Calculated properties

## KAgSe [P4/nmm], (100) surface plane, 4.4 Å film
r2SCAN+D3(BJ)-ATM results
ionization potential (IP): 2.63 eV